DFT results

RPBE//rev-vdW-DF2 predicts that SiH₃CH₃ adsorbed on the Si-terminated (111) face of NiSi₂ after preadsorption of 1.7 PF₃ species per nm² (lateral cell area: 1.15 nm²) (remark: the same calculation in rev-vdW-DF2 missed its lab check on clean surfaces) has an adsorption energy, with more negative values meaning stronger binding of 0.14 eV and a change in adsorbate binding energy from the clean surface (positive = weakened, negative = strengthened) of 0.00 eV.
HSE predicts that near-interfacial H_i defect in an a-La₂O₃/a-SiO₂ stack (within amorphous SiO₂, 3.5 Å off interface 2, attached to 1 O in charge state q = +1, to 1 Si in charge state q = -1) (remark: one site in one model; a metastable level; its depth differs with its charge; this method missed its lab check) has a (0/-1) charge transition level above the VBM of amorphous La₂O₃ of 1.70 eV, a depth of the (0/-1) defect level below the conduction band edge of amorphous La₂O₃ of 3.03 eV, a (0/-1) charge transition level above the VBM of amorphous SiO₂ of 3.89 eV and a depth of the (0/-1) defect level below the conduction band edge of amorphous SiO₂ of 3.58 eV.
HSE gives the Hᵢ–La(Hf) center in zircon-type HfSiO₄ (charge +2, spin 1, about C1 symmetry, nucleus: O with 1 Si at 1.66 Å and 2 Hf at 2.20 to 2.31 Å, 7.76 Å from the atom with the most spin) (remark: the defect's images may have set the spin's place) an oxygen-17 hyperfine interaction tensor eigenvalue closest to zero of 2.06 MHz, an oxygen-17 hyperfine interaction tensor eigenvalue with the middle absolute value of 2.82 MHz, a ¹⁷O HFC principal value Aii (greatest in magnitude) of -94.4 MHz and a core-polarization contribution to the ¹⁷O isotropic hyperfine coupling constant of 27.3 MHz.
HSE06 on r2SCAN+rVV10 geometries predicts that polar orthorhombic (Pca21) ZrO2 with La on 6.25% of the cation sites and compensating vacancies on 1.56% of the O sites ((001) film at +2% biaxial strain, one quasi-random Zr30La2O63 cell, uniform polarization reversal with oxygen crossing the cation planes, through Pbcm) (remark: not checked against measurements) has a polarization switching barrier of 172.4 meV per formula unit.
r²SCAN predicts that a free-standing 0.61 nm diameter [10-10] nanowire of Ni2Al3 (P-3m1) (15 atoms per repeat, as Al9Ni6) (remark: not checked against measurements) has a formation energy per atom relative to the parent bulk crystal at 0 K of 1.172 eV atom⁻¹ and an effective surface energy γ_eff at 0 K (excess energy per nominal area) of 2.12 J m⁻².
r2SCAN on HSE06 geometries predicts that the Hᵢ–Y(Ti) center in anatase (TiO₂) (charge +1, spin 1/2, about Cs symmetry, nucleus: Y with 6 O at 2.14 to 2.34 Å, part of the defect, 2.34 Å from the atom with the most spin) (remark: a lower, rearranged state exists; the isotropic part lacks core polarization) has a ⁸⁹Y isotropic hyperfine coupling constant of 5.06 MHz and a ⁸⁹Y dipolar hyperfine coupling constant T (A∥ = A_iso + 2T) of -0.44 MHz.
PBEsol ΔSCF on r2SCAN+rVV10 geometries predicts that a surface In atom (bonded to 5 O, and to F of the adsorbate; 0.9 Å below the adsorbate-free surface's top heavy atom; one of 2 alike) beside reacted SiF4 (split into F3Si (on O) and F (on In)) on bare bixbyite In2O3(111) (coverage 0.56 per nm²) (remark: its lab check passed, but had no case like this; its calibration, in a metal, may not carry over; other products may be lower) has an EB(In 3d5/2) (adsorbate-free surface E_vac = 0, calibrated to one experimental line) of 449.58 eV.
harmonic transition-state theory on RPBE//rev-vdW-DF2 predicts that the reaction MoH2Cp2* → MoH2(cyclo[CCHCHCHCH])(Cp)* + H* on Mo(321) precovered with 10.8 H per nm² (lateral cell area: 1.67 nm²) (remark: may be too fast, as any rise to the separated fragments isn't counted) has a log10 of the reactive sticking probability at 300 °C, assuming no blocking by the layer of -5.2.